Compound & Space group & Case & Theory & Remark & Hole mass (harmonic mean over directions) [m_e] \\
\hline
ScAlO3 & R32 & -1.5% biaxial strain in the (11-20) plane & PBEsol & doubtful & 1.205 \\